Formula & Symmetry & Case & Method & Result \\
\hline
Cu$_3$TaTe$_2$Se$_2$ & F-43m & temperature: 900, bands: hse06, carriers: electrons, doping: 19 & AMSET without the carriers' screening of phonons (r²SCAN's bands fitted to HSE06's, with spin-orbit coupling) & electron mobility at 900 K (AMSET) 9 cm²/(V s); AMSET electron mobility along the second-best axis at 900 K 9 cm²/(V s); relative contribution of polar optical phonons to electron scattering in the pure crystal at 900 K 77 %; Fröhlich scattering rate for electrons in the pristine material at 900 K 44.1 per ps; AMSET carrier mobility at an n-type doping level of 10¹⁹ cm⁻³ and T = 900 K 5 cm²/(V s); AMSET n-type conductivity at 900 K for n = 10¹⁹ cm⁻³ 7 S/cm \\
MgPo & F-43m & - & AMSET without the carriers' screening of phonons (r²SCAN's bands fitted to HSE06's, with spin-orbit coupling) & electron mobility at 900 K (AMSET) 185 cm²/(V s); AMSET power factor at 900 K and optimal electron doping 4.9 μW/(cm K²); n-type Seebeck coefficient S (10¹⁹ cm⁻³, 900 K, AMSET) -154 uV/K; ZT at optimal n-type doping (T = 900 K, assumed κ$_L$) 0.35; AMSET electron mobility along the second-best axis at 900 K 185 cm²/(V s); Fröhlich scattering rate for electrons in the pristine material at 900 K 83.0 per ps \\
Ba3AlN3 & P21/c & temperature: 900, bands: hse06, carriers: electrons, doping: 19 & AMSET without the carriers' screening of phonons (r²SCAN's bands fitted to HSE06's, with spin-orbit coupling) & electron mobility at 900 K (AMSET) 1 cm²/(V s); AMSET electron mobility along the second-best axis at 900 K 1 cm²/(V s); relative contribution of polar optical phonons to electron scattering in the pure crystal at 900 K 94 %; Fröhlich scattering rate for electrons in the pristine material at 900 K 733.7 per ps; AMSET carrier mobility at an n-type doping level of 10¹⁹ cm⁻³ and T = 900 K 1 cm²/(V s); AMSET n-type conductivity at 900 K for n = 10¹⁹ cm⁻³ 1 S/cm \\
KBaBiUO$_7$ & Ama2 & - & AMSET without the carriers' screening of phonons (r²SCAN's bands fitted to HSE06's, with spin-orbit coupling) & electron mobility at 900 K (AMSET) 1 cm²/(V s); AMSET power factor at 900 K and optimal electron doping 1.2 μW/(cm K²); n-type Seebeck coefficient S (10¹⁹ cm⁻³, 900 K, AMSET) -425 uV/K; ZT at optimal n-type doping (T = 900 K, assumed κ$_L$) 0.11; AMSET electron mobility along the second-best axis at 900 K 2 cm²/(V s); Fröhlich scattering rate for electrons in the pristine material at 900 K 737.1 per ps \\
CsGaP$_2$ & P2$_1$ & temperature: 900, bands: hse06, carriers: electrons, doping: 19 & AMSET without the carriers' screening of phonons (r²SCAN's bands fitted to HSE06's, with spin-orbit coupling) & electron mobility at 900 K (AMSET) 8 cm²/(V s); AMSET electron mobility along the second-best axis at 900 K 7 cm²/(V s); relative contribution of polar optical phonons to electron scattering in the pure crystal at 900 K 97 %; Fröhlich scattering rate for electrons in the pristine material at 900 K 276.6 per ps; AMSET carrier mobility at an n-type doping level of 10¹⁹ cm⁻³ and T = 900 K 7 cm²/(V s); AMSET n-type conductivity at 900 K for n = 10¹⁹ cm⁻³ 12 S/cm \\
Y2Bi4O8Te & P4/mmm & temperature: 900, bands: hse06, carriers: electrons, doping: 19 & AMSET without the carriers' screening of phonons (r²SCAN's bands fitted to HSE06's, with spin-orbit coupling) & electron mobility at 900 K (AMSET) 13 cm²/(V s); AMSET electron mobility along the second-best axis at 900 K 16 cm²/(V s); relative contribution of polar optical phonons to electron scattering in the pure crystal at 900 K 98 %; Fröhlich scattering rate for electrons in the pristine material at 900 K 390.7 per ps; AMSET carrier mobility at an n-type doping level of 10¹⁹ cm⁻³ and T = 900 K 12 cm²/(V s); AMSET n-type conductivity at 900 K for n = 10¹⁹ cm⁻³ 21 S/cm \\
Te$_5$S & C2 & temperature: 900, bands: hse06, carriers: electrons, doping: 19 & AMSET without the carriers' screening of phonons (r²SCAN's bands fitted to HSE06's, with spin-orbit coupling) & electron mobility at 900 K (AMSET) 13 cm²/(V s); AMSET electron mobility along the second-best axis at 900 K 12 cm²/(V s); relative contribution of polar optical phonons to electron scattering in the pure crystal at 900 K 76 %; Fröhlich scattering rate for electrons in the pristine material at 900 K 101.7 per ps; AMSET carrier mobility at an n-type doping level of 10¹⁹ cm⁻³ and T = 900 K 12 cm²/(V s); AMSET n-type conductivity at 900 K for n = 10¹⁹ cm⁻³ 19 S/cm \\
Si2Te3 & C2/m & temperature: 900, bands: hse06, carriers: electrons, doping: 19 & AMSET without the carriers' screening of phonons (r²SCAN's bands fitted to HSE06's, with spin-orbit coupling) & electron mobility at 900 K (AMSET) 8 cm²/(V s); AMSET electron mobility along the second-best axis at 900 K 3 cm²/(V s); relative contribution of polar optical phonons to electron scattering in the pure crystal at 900 K 88 %; Fröhlich scattering rate for electrons in the pristine material at 900 K 174.7 per ps; AMSET carrier mobility at an n-type doping level of 10¹⁹ cm⁻³ and T = 900 K 6 cm²/(V s); AMSET n-type conductivity at 900 K for n = 10¹⁹ cm⁻³ 10 S/cm \\